crystal  space group  system  method  result
La2 Mg1 O4  Pbcm  (2 1 1) slab  DFT (r2SCAN)  E_surf 1.05 J/m²
yttrium borate  R-3c  temperature: 300, grain: 20  Boltzmann equation in PET-MAD, on a structure that the potential relaxed and DFT didn't  mean phonon thermal conductivity κ_ph at 300 K and 20 nm grain size from the Boltzmann transport equation with a machine-learned interatomic potential 3.71 W/(m·K)
Al2 As3 Ga1  Imm2  -  DFT (r2SCAN)  net magnetization 0.00 μB per atom
Ag1 Li1 Mg2  Fm-3m  (3 1 0) slab  DFT (r2SCAN)  vacuum work function 3.40 eV
Ga1 Ge4 Ni11 O24 Si2  P-3m1  double counting: following, bands: r2scan, kelvin: 600, wavelength: 5000  r²SCAN+DMFT at 600 K with no U on the anions, paramagnetic, from the conductivity under 0.5 eV  ħω_p (DMFT, σ(ω) integrated from 0 to 0.5 eV) 1.80 eV
Ge1 Pd8  I4/mmm  -  DFT (r2SCAN)  net magnetization 0.00 μB per atom
SrSmFeO4  Aem2  (010) surface  r²SCAN+U  E_surf 1.10 J/m²
Ag1 Ga1 P4 Si2  I-4  -  DFT (r2SCAN)  volume 19.5 Å³ per atom